DFT results

With r²SCAN+rVV10, we obtain for a regular Si-O bond near the interface of SiO2 on the polar faces of GaN (1.3 Å into the amorphous SiO2 from interface 1, the Ga face, (0001), of GaN against SiO2, total charge 0, reaction: among the atoms of Si-O + HCl, a step that breaks O-H and forms O-H) (remark: one path at one site in one model; a more direct path may be much lower; not checked against measurements) a forward barrier of 1.06 eV and a reverse barrier of 1.26 eV.

With HISS, we obtain for a regular Si-O bond in the near-interface region of SiO₂ on the polar surfaces of Al₀.₂₅Ga₀.₇₅N (1.6 Å into the amorphous SiO2 from interface 1, the metal face, (0001), of Al0.25Ga0.75N against SiO2, total charge 0, reaction: Si-O + H2O → Si-OH + H-O) (remark: one path at one site in one model; the molecule starts bonded to another atom; may include a change elsewhere in the stack; not checked against measurements) a forward barrier of 1.98 eV and a reaction energy (final less initial state) of -1.16 eV.

With r²SCAN, we obtain for an intact Si–O bond close to the interface of SiO₂ on Si₀.₅Ge₀.₅(001) strained to the Si lattice (0.8 Å into the amorphous SiO2 from interface 1, total charge 0, reaction: among the atoms of Si-O + H2O, a step that breaks O-H and forms Si-O, Si-O and O-H) (remark: one path at one site in one model; a more direct path may be much lower; not checked against measurements) a forward barrier of 2.17 eV and a reverse barrier of 0.82 eV.

Calculations on an O vacancy near the interface of SiO2 on 4H-SiC(11-20) (1.2 Å into the amorphous SiO2 from interface 1, total charge 0, reaction: Si-Si + H2 → Si-H + H-Si) with r²SCAN (remark: one path at one site in one model; not checked against measurements) yield a forward barrier of 1.55 eV, a reverse barrier of 2.22 eV and a reaction energy (final less initial state) of -0.67 eV.

Calculations on a regular Hf-O bond near the interface of HfO2/nitrided SiO2 on Si(001) (1.1 Å into the amorphous SiO2 from interface 2, the first interface of SiO2 with HfO2, total charge 0, reaction: Hf-O + HF → Hf-F + H-O) with r²SCAN (remark: one path at one site in one model; may include a change elsewhere in the stack; no saddle lies above both ends; not checked against measurements) yield a forward barrier of 1.70 eV.

With HISS, we obtain for a Si dangling bond (backed by two O and one Si) near the interface of SiO2 on Si(001) (model 2) (0.9 Å into the amorphous SiO2 from interface 1, total charge 0, reaction: Si-H + H2S → Si-SH + H2) (remark: one path at one site in one model; not checked against measurements) a forward barrier of 1.97 eV, a reverse barrier of 1.55 eV and a reaction energy (final less initial state) of 0.43 eV.

With RPBE, we obtain for a normal Si-Si linkage near the interface of Si-lattice-matched strained Si₀.₇₅Ge₀.₂₅(001) with SiO₂ (1.6 Å into the Si0.75Ge0.25 from interface 1, total charge 0, reaction: Si-Si + H2S → Si-SH + H-Si) (remark: one path at one site in one model; an end point may not be fully relaxed; more than one step, with one saddle converged; the reactants have a lower arrangement; not checked against measurements) a forward barrier of 2.00 eV.

Calculations on near-interfacial V_O in model 2 of an amorphous HfO₂/SiO₂ bilayer, both layers amorphous (5.3 Å into the amorphous SiO2 from interface 1, total charge 0, reaction: Si-Si + HF → Si-F + H-Si) with HSE06 (remark: one path at one site in one model; not checked against measurements) yield a forward barrier of 1.29 eV, a reverse barrier of 3.27 eV and a reaction energy (final less initial state) of -1.98 eV.